{"formula": "LaBi2", "sg": "I4/mmm", "xc": "r2SCAN+rVV10", "calculated band gap [eV]": 0.00}
{"formula": "CaNiCo2O6 (calcium nickel cobalt oxide)", "sg": "Cmcm, #63", "xc": "r2SCAN+rVV10", "calculated band gap [eV]": 1.02}
{"formula": "MgIn2SnO6 (magnesium indium tin oxide)", "sg": "Ibca, #73", "xc": "HSE06", "calculated band gap [eV]": 3.16}
{"formula": "F8OS", "sg": "P21, #4", "xc": "HSE06", "calculated band gap [eV]": 6.25}
{"formula": "LaBiTh2O4 (lanthanum bismuth thorium oxide)", "sg": "P4/mmm, #123", "xc": "HSE06", "calculated band gap [eV]": 0.81}
{"formula": "Y-Th-Ru compound Y2ThRu6", "sg": "C2/c, #15", "xc": "GGA-PBEsol", "calculated band gap [eV]": 0.00}
{"formula": "Ge3O8Sn", "sg": "Immm, #71", "xc": "G0W0 with spin-orbit coupling", "calculated band gap [eV]": 3.88}
{"formula": "chalcopyrite As2GaIn", "observed": "Ga0.5In0.5As (alloy, F-43m): band gap 0.81 eV", "xc": "HSE06", "calculated band gap [eV]": 0.86}
{"formula": "Li-Ti-Pt-In compound LiTiPtIn", "sg": "P4/nmm, #129", "xc": "r²SCAN", "calculated band gap [eV]": 0.00}
{"formula": "Sr3Hg3Sb4", "sg": "I-43d", "xc": "r2SCANh", "calculated band gap [eV]": 0.66}
{"formula": "BrI2Li2Rb", "sg": "Pmn21, #31", "xc": "HSE06", "calculated band gap [eV]": 5.10}
{"formula": "Tl2Se", "sg": "R-3m", "xc": "HSE06", "calculated band gap [eV]": 0.00}